DFT results

Compound	Symmetry	Case	Functional	Semilocal ionisation energy [eV]	Semilocal electron affinity [eV]
PbMgIn4Al4F30	P-1	(1 1 -1)-oriented surface	r2SCAN+rVV10	10.72	6.82